The (N_{O}–Si_{Hf}) defect complex in ZrHfO4 (space group Pc, No. 7) (polar orthorhombic phase, Hf and Zr in alternate (001) planes, charge +2, spin 1/2, on the O site with 2 Hf and 2 Zr at a mean 2.19 Å, about C1 symmetry, nucleus: O with 1 Si at 1.64 Å, 1 Hf at 2.16 Å and 1 Zr at 2.41 Å, 2.54 Å from the atom with the most spin) was studied in r2SCAN on HSE06 geometries, where its eQV_zz/h at the ¹⁷O nucleus equals -3.73 MHz and its atomic spin population (Voronoi partitioning) equals 0.018 electrons.
Within r2SCAN, an O atom (bonded to 3 In and 1 Zn; 3.12 Å from the defect) (the lower in coupling of 2 such) at an O vacancy holding one H (charge -1; as H on metal; the missing O was bonded to 2 In and 2 Zn; nearest metals Zn at 1.8 Å, Zn at 1.9 Å, In at 2.1 Å, In at 2.6 Å and Zn at 3.7 Å) in amorphous indium gallium zinc oxide with an atomic ratio of In:Ga:Zn = 3:1:1 (remark: such values missed their lab check; a learned potential made the glass; it may ionize in a larger cell; metals trap two of the electrons, and in HSE06 such forms are almost never as stable as charge +1) is found to have a NQCC C_Q for ¹⁷O of -0.95 MHz and an electric-field-gradient (EFG) asymmetry η of 0.74.
An O atom (bonded to 2 Ga and 1 Zn; 3.36 Å from the defect) at an O vacancy (charge 0; the missing O was bonded to 2 Ga and 1 Zn; nearest metals Zn at 1.3 Å, Ga at 1.6 Å, Ga at 2.8 Å, Ga at 3.2 Å and Ga at 3.5 Å) in a-GaZnO (Ga:Zn = 2:1) was studied in r2SCAN (remark: not checked against measurements; a learned potential made the glass; includes a lasting rearrangement of the glass; with the core hole its sign may differ), where its initial-state contribution to the O 1s binding energy shift from the average over O atoms in the defect-free film equals 0.36 eV and its initial-state oxygen 1s core-electron binding energy minus that of the same atom without the defect equals 0.01 eV.
Within HSE06 on r2SCAN geometries, a Zn atom (bonded to 4 O; 3.40 Å from the defect) at interstitial H (charge +1; as a hydroxyl; nearest metals Zn at 2.5 Å, In at 2.6 Å, Zn at 2.6 Å, Zn at 2.6 Å and In at 3.0 Å) in amorphous In-Zn oxide (In:Zn = 1:2) (remark: such values missed their lab check; a learned potential made the glass; includes a lasting rearrangement of the glass) is found to have a QCC C_Q for Zn-67 of 19.5 MHz.
Within RPBE//r2SCAN+rVV10, the reaction N (adatom) + Si (top layer) → N (top layer) + Si (adatom) (incorporation of an adatom) on clean Si(001)-2×1, strained by −3.0% in its plane (2.22 nm² cell) (remark: not checked against measurements) is found to have an incorporation energy (negative if favorable) of -0.86 eV.
An O atom (bonded to 3 In and 1 Ga at 2.11 to 2.26 Å) in amorphous indium gallium zinc oxide with an atomic ratio of In:Ga:Zn = 2:3:1 (defect-free, quenched sample 6) was studied in r2SCAN with semicore states (remark: such values missed their lab check; a learned potential made the glass), where its NQCC C_Q for ¹⁷O equals 2.88 MHz.
gaseous Mo(SiCl3)I3 was studied in PW6B95-D3(BJ)//ωB97X-D3(BJ) (remark: the singlet is spin-contaminated, so the true gap may be twice this), where its singlet–triplet splitting E(S) − E(T) equals 30.5 kJ mol⁻¹.
The reaction PH3(g) + CH3* → PH2* + CH4(g) (exchange with a surface group; the molecule's H atom bonds to the surface group's C atom, and the rest of the molecule stays on the surface) at a surface In atom on otherwise clean InSb(110) (a neighbouring Sb bears H, 1.80 nm² cell) was studied in r2SCAN+rVV10, where its R(H-C) in the transition-state geometry, new bond equals 1.45 angstrom, its TS bond length of the P–H bond that is cleaved equals 1.75 angstrom, its TS bond length of the In–C bond that is cleaved equals 2.40 angstrom and its lower bound on the imaginary frequency of the transition state equals 1260 cm⁻¹.
B_{Ta} in orthorhombic Ta2Bi2SrO9 (space group Cmc21, No. 36) (with the pure elements as reservoirs) was studied in HSE06 (remark: a hybrid suits this metal reservoir poorly; not checked against measurements), where its midgap formation energy equals 5.78 eV, its thermodynamically stable charge state at E_F = E_VBM + E_g/2 equals -2 e and its E_f(q = -2, E_F = E_VBM) equals 9.54 eV.
gaseous GeMe2(OMe)2 (name: dimethoxydimethylgermane) was studied in binary-encounter-Bethe (BEB) theory on G0W0 levels//ωB97X-D3(BJ) (remark: this method missed its lab check), where its maximum of the total ionization cross section σ_ion(E) for electron collisions equals 19.3 Å².
Within HSE06, Cu_{Si} in hafnon (HfSiO4) (remark: this method missed its lab check on levels) is found to have a 0–0 transition energy for electron capture starting from charge state -1 of 4.39 eV, a relaxation energy for electron capture in charge state -1 of 1.09 eV, a ⟨ħω⟩ (e⁻ capture, initial q = -1) of 84 meV, a lower bound to the Huang-Rhys S factor for electron capture at a centre in charge state -1 of 12.9, a classical barrier for electron capture by multiphonon emission at a center of charge -1 of 2.51 eV and a PL band maximum ħω_max for radiative capture of a CBM electron in charge state -1 of 3.30 eV.
Within r2SCAN+rVV10, layered hexagonal (held flat) AlN with Mg on 6.25% of the cation sites and W on 2.08% of the cation sites (stress-free, one quasi-random Al44Mg3WN48 cell) (remark: not checked against measurements) is found to have an a lattice parameter of 3.311 angstrom and a lattice constant c of 4.157 angstrom.